Simulation summary

1. B2 ScRh [Pm-3m]: LDA+SOC calculated band-gap energy 0.0 eV [expt.: band gap = 0 eV (CsCl type, a metal, no gap)]